formula  case  theory  remark  fragment rise at 130.3 fs [Å]  fragment rise at 161.8 fs [Å]  fragment rise at 196.3 fs [Å]  fragment rise at 241.3 fs [Å]  fragment rise at 292.3 fs [Å]  fragment rise at 347.8 fs [Å]
aminated monoclinic HfO2(001), with 3.8 bridging NH2 and 3.8 bridging OH per nm², then modified (added HF: 0.9 per nm²)  recoil ejection of Hf(NH3) from the surface, outward-normal kick to Hf(NH3) (5× Hf-O, 1× Hf-F surface bonds, Hf at −2.72 Å relative to the highest atom), 1.06 nm² cell area, 0 K, one trajectory, 19.27 eV recoil, fragment comprising the kicked atoms and ligands that remained bound to them, less any that dissociated  r2SCAN molecular dynamics  may be off, as the trajectory didn't conserve energy well  3.52  4.01  4.51  5.01  5.51  6.01